- interstitial F at the coincidence interface of tetragonal MoSi2(110) with TiN(001), ground-state solute site, one solute per 1.06 nm² of interface, lattice-matched at 6:12 surface cells with a 1.7° twist, TiN strained by 2.7% and -3.8%: r2SCAN (remark: an idealized interface, with no sites tried inside the TiN) closest F-Si separation at the solute atom 1.71 Å, closest F-Ti separation at the solute atom 1.95 Å, closest F-Mo separation at the solute atom 2.21 Å, Q_Bader(F solute) -0.92 e, V_Voronoi of the F solute 10.8 Å3